Computed values

Within Stillinger-Weber (force field), CdHgSe2 in P3m1 is found to have a Voigt–Reuss–Hill shear modulus of 24.62 GPa, a Young's modulus (Voigt–Reuss–Hill average) of 63.89 GPa, an elastic stiffness constant C11 of 87.38 GPa, an elastic stiffness constant C12 of 36.98 GPa, an elastic stiffness constant C13 of 33.36 GPa and an elastic stiffness constant C33 of 91.07 GPa.
BeY2As2Te in P-6m2 was studied in PBE, where its reciprocal of the direction-averaged inverse hole effective mass equals 0.304 m0.
Sr4SSe3 in R-3m was studied in mBJ, where its calculated smallest direct gap equals 3.694 eV.
BiScO3 (bismuth scandate) in Pm-3m was studied in HSE06, where its calculated E_gap equals 1.57 eV.